ScHf₃ in P6₃/mmc
functional: r²SCAN
shear modulus: 61 GPa
Young's modulus E: 150 GPa